formula, space group, case, method, remark, formation energy E_f [eV]
ZrNb2MoS8, Imm2, "point defect H_i⁰, 24-atom supercell, elemental reference states", PET-OMat-S (machine-learned potential), doubtful: it includes the strain energy of another functional's geometry, -0.38
Zr3Co2PdAl3, P31m, "point defect Vac_Zr⁰, 27-atom supercell, elemental reference states", r²SCAN, -, 3.97
Zr4AuSnC2, P-6m2, "point defect Vac_Zr⁰ (site 2 of 2), 32-atom supercell, elemental reference states", r2SCAN+SOC, -, 4.46
HfZr3N, Pm-3m, "point defect Vac_Hf⁰, 40-atom supercell, elemental reference states", SCAN+rVV10, doubtful: it includes the strain energy of another functional's geometry, 2.34
GeSi2, I41/amd, "point defect Si_Ge⁰, 30-site supercell, μ_Ge at the Ge-rich limit", PET-OMat-S (machine-learned potential), -, -0.08
SrLaSi4, I-4m2, "point defect Sr_i⁰, 30-atom supercell, elemental reference states", PBEsol, -, 4.58
CaSb2S4, P1, "point defect Ca_Sb⁰ (site 2 of 4), 28-atom supercell, elemental reference states", HSE06, doubtful: it includes the strain energy of another functional's geometry, -3.23
Zr2TiSn2Se10, P3m1, "point defect Zr_Sn⁰ (site 1 of 2), 45-atom supercell, elemental reference states", vdW-DF-cx, doubtful: it includes the strain energy of another functional's geometry, -2.50